Co2AgSe4 (#227) / r²SCAN / imaginary dielectric function ε2 (interband only) at 3 eV: 9.0 / imaginary dielectric function ε2 (interband only) at 5 eV: 3.5
La3RhTe2 (I4/mmm) / r²SCAN+rVV10 / number of electrons in occupied 5s states per Te atom: 1.6 / EF-referenced center of mass of the occupied Te 5s partial DOS: -11.95 eV / number of electrons in occupied 5p states per Te atom: 4.4 / EF-referenced center of mass of the occupied Te 5p partial DOS: -3.66 eV
Pd6RuV2 (#12) / r²SCAN / V 3d contribution to N(EF) in states per eV per V atom: 1.61 / Ru 4d contribution to N(EF) in states per eV per Ru atom: 0.98 / Pd 4d contribution to N(EF) in states per eV per Pd atom: 0.50
Bi3SnPd4Sr2 (#115) / r²SCAN+rVV10 / CIELAB lightness L*: 74 / CIELAB a*: 12 / CIELAB b* (+ yellow, − blue): 22 / C*ab: 25
RhAcPO (#129) / r²SCAN / total magnetic moment per atom: 0.10 μB per atom
AmFr2B2O7 (#15) / r²SCAN / absolute value of the spin moment μS at the Am site (SOC included): 2.55 μ_B / total spin magnetization with SOC: 2.89 μB per formula unit
YMg2Au4Sn (R-3m) / r²SCAN / wavelength of the dip in R(λ): 670 nm / R at the reflectance dip: 62 %
Np3FeK2O12 (#2) / r²SCAN+U / number of electrons in occupied 3p states per K atom: 6.0 / occupied K 3p band center relative to the valence band maximum: -12.39 eV / number of electrons in occupied 3d states per Fe atom: 5.5 / occupied Fe 3d band center relative to the valence band maximum: -5.79 eV / number of electrons in occupied 6d states per Np atom: 1.6 / occupied Np 6d band center relative to the valence band maximum: -3.35 eV
C16H18N2S2 (#14) / r²SCAN+rVV10 / average Bader charge of C: 0.08 e / average Bader charge of H: 0.04 e / average Bader charge of N: -1.25 e / average Bader charge of S: 0.28 e
AuYGe (#186) / r²SCAN / second-order elastic constant C11: 188 GPa / second-order elastic constant C12: 93.3 GPa / second-order elastic constant C13: 68.1 GPa / second-order elastic constant C33: 113 GPa / second-order elastic constant C44: 58.8 GPa
CaTiP2O8 (#12) / r²SCAN / rate of change of the band gap with pressure: 16.8 meV/GPa / theoretical dE_g/d ln V: -1.19 eV / theoretical change in the smallest direct energy gap per unit volumetric strain: -1.19 eV / bulk modulus: 70.8 GPa
CaLi4As2 (#166) / r²SCAN / energy above the convex hull: 6 meV atom⁻¹ / atomization energy per atom: 3.01 eV atom⁻¹ / density ρ: 2.88 g/cm³